DFT results

| Compound | Symmetry | System | Functional | Remark | Result |
|---|---|---|---|---|---|
| 4H-SiC | - | titanium–vacancy complex (Ti_Si–V_C), energetically preferred configuration in each charge state | r2SCAN meta-GGA | the spin is unsure; not checked against measurements | relaxation volume (charge 0) 0.6 Å³; slope of the formation energy with tensile biaxial strain in the (001) plane (charge 0) 58 meV/%; slope of the formation energy with tensile strain under uniaxial stress along [100] (charge 0, minimum over orientations) -10 meV/%; slope of the formation energy with tensile strain under uniaxial stress along [100] (charge 0, maximum over orientations) 88 meV/% |
| alpha-quartz GeO2 | P3121 | F on O's site next to Y on Ge's site, in its lowest form at each charge | r2SCAN meta-GGA | not checked against measurements | relaxation volume (charge 0) 17.0 Å³; slope of the formation energy with tensile biaxial strain in the (001) plane (charge 0) -58 meV/%; slope of the formation energy with tensile strain under uniaxial stress along [100] (charge 0, minimum over orientations) -48 meV/%; slope of the formation energy with tensile strain under uniaxial stress along [100] (charge 0, maximum over orientations) 12 meV/% |
| AlN | - | germanium–sulfur complex (Ge_Al–S_N), energetically preferred configuration in each charge state | HSE06 hybrid DFT | the pair may not be bound; not checked against measurements | relaxation volume (charge +2, Fermi level at the valence band top) 13.2 Å³; relaxation volume (charge +2, Fermi level at the conduction band bottom) 27.2 Å³; slope of the formation energy with tensile biaxial strain in the (001) plane (charge +2, Fermi level at the valence band top) -58 meV/%; slope of the formation energy with tensile strain under uniaxial stress along [100] (charge +2, Fermi level at the valence band top, minimum over orientations) -21 meV/%; slope of the formation energy with tensile strain under uniaxial stress along [100] (charge +2, Fermi level at the valence band top, maximum over orientations) -19 meV/% |
| rhombohedral AlLaO₃ | - | calcium–fluorine complex (Ca_La–F_O), energetically preferred configuration in each charge state | HSEsol | rough, as the host's stress is far from linear; depends on the cell's size; not checked against measurements | relaxation volume (charge 0) -1.6 Å³; slope of the formation energy with tensile biaxial strain in the (001) plane (charge 0) 223 meV/%; slope of the formation energy with tensile strain under uniaxial stress along [100] (charge 0, minimum over orientations) 39 meV/%; slope of the formation energy with tensile strain under uniaxial stress along [100] (charge 0, maximum over orientations) 45 meV/% |
| GaAs | - | gallium–sulfur complex (Ga_As–S_As), energetically preferred configuration in each charge state | r2SCAN meta-GGA | the spin is unsure | relaxation volume (charge +1, Fermi level at the valence band top) 2.2 Å³; relaxation volume (charge +1, Fermi level at the conduction band bottom) 19.9 Å³; slope of the formation energy with tensile biaxial strain in the (001) plane (charge +1, Fermi level at the valence band top, minimum over orientations) -25 meV/%; slope of the formation energy with tensile biaxial strain in the (001) plane (charge +1, Fermi level at the valence band top, maximum over orientations) -4 meV/%; slope of the formation energy with tensile strain under uniaxial stress along [110] (charge +1, Fermi level at the valence band top, minimum over orientations) -38 meV/%; slope of the formation energy with tensile strain under uniaxial stress along [110] (charge +1, Fermi level at the valence band top, maximum over orientations) 12 meV/% |
| alpha-Al₂O₃ | - | carbon–gallium complex (C_O–Ga_Al), energetically preferred configuration in each charge state | HSE06 hybrid DFT | not checked against measurements | relaxation volume (charge 0) 8.2 Å³ |
| GaN | - | cadmium–lithium complex (Cd_Ga–Liᵢ), energetically preferred configuration in each charge state | DD-r²SCAN | not checked against measurements | relaxation volume (charge 0) 12.4 Å³; slope of the formation energy with tensile biaxial strain in the (001) plane (charge 0) -236 meV/%; slope of the formation energy with tensile strain under uniaxial stress along [100] (charge 0, minimum over orientations) -83 meV/%; slope of the formation energy with tensile strain under uniaxial stress along [100] (charge 0, maximum over orientations) -73 meV/% |
| bixbyite Y₂O₃ | - | zirconium–oxygen complex (Zr_Y–Oᵢ), energetically preferred configuration in each charge state | HSE06 hybrid DFT | not checked against measurements | relaxation volume (charge -1, Fermi level at the valence band top) 0.9 Å³; relaxation volume (charge -1, Fermi level at the conduction band bottom) -3.7 Å³; slope of the formation energy with tensile biaxial strain in the (001) plane (charge -1, Fermi level at the valence band top, minimum over orientations) -13 meV/%; slope of the formation energy with tensile biaxial strain in the (001) plane (charge -1, Fermi level at the valence band top, maximum over orientations) -6 meV/%; slope of the formation energy with tensile strain under uniaxial stress along [110] (charge -1, Fermi level at the valence band top, minimum over orientations) -27 meV/%; slope of the formation energy with tensile strain under uniaxial stress along [110] (charge -1, Fermi level at the valence band top, maximum over orientations) 23 meV/% |
| GaP | - | oxygen–zinc complex (O_P–Zn_Ga), energetically preferred configuration in each charge state | r2SCAN meta-GGA | the pair may not be bound; not checked against measurements | relaxation volume (charge -2, Fermi level at the valence band top) -14.9 Å³; relaxation volume (charge -2, Fermi level at the conduction band bottom) -8.7 Å³; slope of the formation energy with tensile biaxial strain in the (001) plane (charge -2, Fermi level at the valence band top, minimum over orientations) 40 meV/%; slope of the formation energy with tensile biaxial strain in the (001) plane (charge -2, Fermi level at the valence band top, maximum over orientations) 182 meV/%; slope of the formation energy with tensile strain under uniaxial stress along [110] (charge -2, Fermi level at the valence band top, minimum over orientations) -43 meV/%; slope of the formation energy with tensile strain under uniaxial stress along [110] (charge -2, Fermi level at the valence band top, maximum over orientations) 90 meV/% |
| ZrSiO4 | I41/amd | La on Zr's site next to N on O's site, in its lowest form at each charge | DD-r²SCAN | the pair may not be bound; not checked against measurements | relaxation volume (charge -1, Fermi level at the valence band top) 19.7 Å³; relaxation volume (charge -1, Fermi level at the conduction band bottom) 15.4 Å³ |
| alpha-quartz SiO₂ | P3₂21 | aluminum–boron complex (Al_Si–B_Si), energetically preferred configuration in each charge state | DD-r²SCAN | the pair may not be bound; not checked against measurements | relaxation volume (charge -2, Fermi level at the valence band top) -5.1 Å³; relaxation volume (charge -2, Fermi level at the conduction band bottom) -46.5 Å³; slope of the formation energy with tensile biaxial strain in the (001) plane (charge -2, Fermi level at the valence band top) 4 meV/%; slope of the formation energy with tensile strain under uniaxial stress along [100] (charge -2, Fermi level at the valence band top, minimum over orientations) -23 meV/%; slope of the formation energy with tensile strain under uniaxial stress along [100] (charge -2, Fermi level at the valence band top, maximum over orientations) 27 meV/% |
| TiAl₃ | I4/mmm | oxygen–vacancy complex (Oᵢ–V_Ti), Strukturbericht D0_22 | r2SCAN meta-GGA | - | relaxation volume (256-site supercell) 2.7 Å³; distance from the defect atom to the nearest Al atom 1.82 Å; distance from the O defect atom to the center of the vacant site 1.82 Å |